Ta2Ru3Zn2 [I4/mmm]
functional: r2SCAN meta-GGA
magnetic moment per atom: 0.00 Bohr magnetons per atom

Ta2O4(CO3) [P2/m]
functional: r2SCAN meta-GGA
magnetic moment per atom: 0.00 Bohr magnetons per atom

Ti2Ta3Au2 [I4/mmm]
functional: r2SCAN meta-GGA
magnetic moment per atom: 0.00 Bohr magnetons per atom

Y4Hf5N10 [C2/m]
functional: r2SCAN meta-GGA
magnetic moment per atom: 0.00 Bohr magnetons per atom

Ca3C3Se [P-6m2]
functional: B3LYP
magnetic moment per atom: 0.00 Bohr magnetons per atom

AlTi6O3 [R-3m]
functional: r2SCAN meta-GGA
magnetic moment per atom: 0.00 Bohr magnetons per atom

Cs2MgSn [Cmcm]
functional: r2SCAN meta-GGA
magnetic moment per atom: 0.00 Bohr magnetons per atom

Lu5Y6AgO18 [Cm]
functional: r2SCAN meta-GGA
magnetic moment per atom: 0.00 Bohr magnetons per atom